formula; symmetry; case; theory; remark; average DOS within approximately ±0.4 eV of the Fermi level [states/eV per atom]
Ni₆Al₇In₂ intermetallic; R3; -; LDA; -; 0.299
sodium germanide NaGe₅; P-42₁m; -; WC; -; 0.210
hafnium zirconium nitride HfZrN₂; P-6m2; O_N, doped with 25% oxygen and biaxially strained by -1.2% in the (0001) plane; LDA; -; 0.293
ZrCuSiP; P4/nmm; -; LDA; -; 0.185
PtHgIn intermetallic; P4₂/mmc; -; PBEsol; doubtful: the k-mesh, or the interpolation on it, may be too coarse; 0.417
Hf3Co2Si3; Cmcm; -; LDA; -; 0.723
tin rhenium sulfide SnReS₄; P-6m2; Br_S (next to 3 Re), site fraction 1/16; PBE+D3(BJ); -; 0.472
sudovikovite (PtSe₂); -; Nb_Pt, +1.5% (0001) epitaxial strain, dopant fraction 1/9; LDA; -; 0.344